{"compound": "monoclinic HfO2(001)/amorphous SiO2 stack", "system": "Hf atom (bonded to 6 O at 1.97 to 2.19 Å; 2.4 Å from the defect's centre; 1.2 Å into the monoclinic HfO2 from the interface) at an O vacancy (charge +2; 0.8 Å into the monoclinic HfO2 from the interface) in a stack", "method": "r2SCAN ΔSCF on HSE06 geometries", "remark": "atoms' shifts narrowly missed their lab check; one small model of the interface; the frozen core made Hf's shifts 21% too large in test molecules", "Hf 4f binding energy shift with respect to the average peak position within the monoclinic HfO2 without the defect [eV]": 0.77}